SrPbSb2O4Cl2 (space group Amm2); HISS+SOC (remark: without LO-TO splitting); top optical phonon: 633 cm⁻¹
Ti3Nb (space group Cmcm); DFT (PBEsol) (remark: doubtful); electron-phonon coupling constant λ: 0.849; electrons' mean free path at 300 K: 1.490 nm